First-principles data

Compound & Space group & Functional & Result \\
\hline
Sc5Ga2As & Amm2 & r²SCAN & Sc-3d N(E$_F$) per eV per Sc atom 0.75; Ga-4s N(E$_F$) per eV per Ga atom 0.006; Ga-4p N(E$_F$) per eV per Ga atom 0.27; As-4s N(E$_F$) per eV per As atom 0.004; As-4p N(E$_F$) per eV per As atom 0.044 \\
intermetallic MgAl$_2$ & Fd$\bar{3}$m, #227 & r²SCAN & Al-3p N(E$_F$) per eV per Al atom 0.28 \\